Calculated properties

Within v2-sregTM, MnPd5As (P4/mmm) (-1% biaxial strain in the (001) plane) (remark: not the ground state) is found to have a magnetic moment of 0.00 μB/atom. Within r²SCAN+D3(BJ), orthorhombic CH4N2Se (P21212) (remark: doubtful) is found to have a hole effective mass (harmonic mean over directions) of 1.253 m₀. Within LDA, tetragonal Rb2TiBrCl5 (I4mm) is found to have a calculated bandgap energy of 1.78 eV. hexagonal FePdS2 (P-6m2) was studied in PBEsol, where its magnetic moment equals 0.26 μB/atom.